N$_6$ScZr$_5$ (#12)
functional: DFT-PBEsol
total magnetic moment per atom: 0.00 Bohr magnetons per atom

Nb$_3$NiSi$_3$ (#12)
functional: DFT-PBEsol
total magnetic moment per atom: 0.00 Bohr magnetons per atom

2H-MoS$_2$
functional: r2SCAN+D4
total magnetic moment per atom: 0.00 Bohr magnetons per atom

Br$_{48}$Sb$_{15}$Tl (#8)
functional: HSE06+D3
total magnetic moment per atom: 0.00 Bohr magnetons per atom

Ge$_4$Ni$_7$ (#63)
functional: DFT (r2SCAN)
total magnetic moment per atom: 0.00 Bohr magnetons per atom

ZnAuB4C16N16 (C2/m)
functional: r2SCAN+rVV10
total magnetic moment per atom: 0.00 Bohr magnetons per atom

Co$_4$Pt (#87)
functional: DFT (r2SCAN)
total magnetic moment per atom: 1.62 Bohr magnetons per atom

MnNaO$_4$V (#62)
functional: r2SCAN+U
total magnetic moment per atom: 0.00 Bohr magnetons per atom

LuSc2N3 (P-3m1)
functional: DFT (r2SCAN)
total magnetic moment per atom: 0.00 Bohr magnetons per atom

NiPt$_2$Te$_2$ (#72)
functional: r2SCAN+rVV10
total magnetic moment per atom: 0.00 Bohr magnetons per atom

Ga$_{15}$Ge$_8$InS$_8$ (#5)
functional: r2SCANh
total magnetic moment per atom: 0.00 Bohr magnetons per atom

GaGdPd$_2$ (#62)
functional: DFT (r2SCAN)
remark: the magnetic order is undecided
total magnetic moment per atom: 0.00 Bohr magnetons per atom

BiS$_3$Sb (#62)
functional: r2SCAN+rVV10
total magnetic moment per atom: 0.00 Bohr magnetons per atom

As$_3$In$_5$Se$_3$ (#8)
functional: hybrid DFT (HSE06)
total magnetic moment per atom: 0.00 Bohr magnetons per atom

BeCd$_3$Te$_4$ (#121)
functional: hybrid DFT (HSE06)
total magnetic moment per atom: 0.00 Bohr magnetons per atom

calcite-type BFeO$_3$
functional: hybrid DFT (HSE06)
total magnetic moment per atom: 0.00 Bohr magnetons per atom

Mn$_5$Os$_3$ (#65)
functional: DFT (r2SCAN)
total magnetic moment per atom: 0.41 Bohr magnetons per atom

AsSi$_4$Te$_5$ (#71)
functional: r2SCAN+rVV10
total magnetic moment per atom: 0.00 Bohr magnetons per atom

AlVZn$_2$ (#123)
functional: DFT (r2SCAN)
total magnetic moment per atom: 0.00 Bohr magnetons per atom

ScInN2 (Pna21)
functional: DFT (r2SCAN)
total magnetic moment per atom: 0.00 Bohr magnetons per atom

IrNa$_4$O$_4$ (#87)
functional: DFT (r2SCAN)
total magnetic moment per atom: 0.00 Bohr magnetons per atom

Hf5N4 (P-3m1)
functional: DFT (r2SCAN)
total magnetic moment per atom: 0.00 Bohr magnetons per atom

Rh$_3$Ru$_2$ (#12)
functional: DFT (r2SCAN)
total magnetic moment per atom: 0.00 Bohr magnetons per atom

AsCdPSi (#24)
functional: r2SCAN+D4
total magnetic moment per atom: 0.00 Bohr magnetons per atom

Bi2Se (P-3m1)
functional: rev-vdW-DF2
total magnetic moment per atom: 0.00 Bohr magnetons per atom

O$_5$Pd$_2$Sr$_3$ (#71)
functional: DFT (r2SCAN)
total magnetic moment per atom: 0.00 Bohr magnetons per atom

AgHf$_{12}$O$_{32}$Sn$_3$ (#1)
functional: DFT (r2SCAN)
remark: the magnetic order is undecided
total magnetic moment per atom: 0.02 Bohr magnetons per atom

Mg$_{15}$O$_{48}$Si$_{16}$W (#8)
functional: DFT (r2SCAN)
total magnetic moment per atom: 0.00 Bohr magnetons per atom

Ni$_2$Se (#63)
functional: DFT (r2SCAN)
remark: the magnetic order is undecided
total magnetic moment per atom: 0.00 Bohr magnetons per atom

CoGa2Se4 (P-3m1)
functional: r2SCAN+rVV10
remark: the magnetic order is undecided
total magnetic moment per atom: 0.14 Bohr magnetons per atom

Sr3Fe3NbSi2O14 (P321)
functional: hybrid DFT (HSE06)
remark: the magnetic order is undecided
total magnetic moment per atom: 0.22 Bohr magnetons per atom

Al35SiAs36 (P-3m1)
functional: DFT (r2SCAN)
total magnetic moment per atom: 0.00 Bohr magnetons per atom